NbTaPbO6 (Cm, No. 8)
functional: SevenNet-l3i5 (machine-learned potential)
G_VRH: 40.67 GPa
Hill-averaged Young's modulus: 105.5 GPa
highest Γ-point phonon frequency of the simulation cell: 814.8 cm^-1
ΔE_mix vs. C2/m PbNb2O6 and C2/m PbTa2O6: -1.056 meV per atom
ν_VRH: 0.297
polycrystalline P-wave velocity: 4.516 km s⁻¹

Al3AgY3Si2 (P-62m, No. 189)
functional: PET-OMat-S (machine-learned potential)
G_VRH: 49.87 GPa
Hill-averaged Young's modulus: 125.7 GPa
C11: 136.7 GPa
C12: 63.74 GPa
C13: 56.28 GPa
C33: 161.1 GPa

NiCo2YB (P4/mmm, No. 123)
functional: PET-OMat-S (machine-learned potential)
G_VRH: 65.20 GPa
Hill-averaged Young's modulus: 171.8 GPa
C11: 300.7 GPa
C12: 97.20 GPa
C13: 79.68 GPa
C33: 300.5 GPa

Co2IrZn (P4/mmm)
functional: SevenNet-0 (machine-learned potential)
G_VRH: 34.34 GPa
Hill-averaged Young's modulus: 96.27 GPa
C11: 171.5 GPa
C12: 158.9 GPa
C13: 154.8 GPa
C33: 194.0 GPa

GaCdAsTe (R3m, No. 160)
functional: MACE-MPA-0 (machine-learned potential)
G_VRH: 18.74 GPa
Hill-averaged Young's modulus: 49.14 GPa
C11: 66.10 GPa
C12: 26.44 GPa
C13: 28.93 GPa
C33: 96.09 GPa

AlGaIn2As4 (P-4m2, No. 115)
functional: r2SCAN
G_VRH: 36.38 GPa
Hill-averaged Young's modulus: 92.19 GPa
C11: 122.0 GPa
C12: 26.35 GPa
C13: 49.62 GPa

SrLaCdIn (F-43m)
functional: PET-MAD-S 1.6 (machine-learned potential)
G_VRH: 22.74 GPa
Hill-averaged Young's modulus: 57.58 GPa
C11: 59.02 GPa
C12: 31.96 GPa
C44: 32.21 GPa
ν_VRH: 0.266

Ti4N2AsSb (P-6m2, No. 187)
functional: SevenNet-l3i5 (machine-learned potential)
remark: doubtful: it relaxed to a cell whose proportions differ from the given one's by over 8%
G_VRH: 46.37 GPa
Hill-averaged Young's modulus: 124.7 GPa
C11: 214.7 GPa
C12: 102.7 GPa
C13: 96.48 GPa
C33: 189.3 GPa

Hg5SSeTe3 (R3m, No. 160)
functional: PBEsol
G_VRH: 13.42 GPa
Hill-averaged Young's modulus: 36.64 GPa
C11: 67.53 GPa
C12: 35.63 GPa
C13: 31.80 GPa
C33: 75.74 GPa

Zn2Mg2STe2Se (Pm, No. 6)
functional: PET-MAD-S 1.6 (machine-learned potential)
G_VRH: 21.30 GPa
Hill-averaged Young's modulus: 55.66 GPa
highest Γ-point phonon frequency of the simulation cell: 344.0 cm^-1
ΔE_mix vs. Pmm2 Mg2Zn2STe3 and Pmm2 Mg2Zn2SSe3: 7.933 meV per atom
ν_VRH: 0.306
polycrystalline P-wave velocity: 4.235 km s⁻¹

CaCdAl8O14 (C2)
functional: PBEsol
G_VRH: 43.74 GPa
Hill-averaged Young's modulus: 117.7 GPa
highest Γ-point phonon frequency of the simulation cell: 907.2 cm^-1
ΔE_mix vs. C2/c CaAl4O7 and C2/c CdAl4O7: 1.786 meV per atom
ν_VRH: 0.346
polycrystalline P-wave velocity: 7.462 km s⁻¹

W2CaBaS8 (I-4, No. 82)
functional: SevenNet-0+D3(BJ) (machine-learned potential)
G_VRH: 5.46 GPa
Hill-averaged Young's modulus: 15.67 GPa
highest Γ-point phonon frequency of the simulation cell: 471.1 cm^-1
ν_VRH: 0.434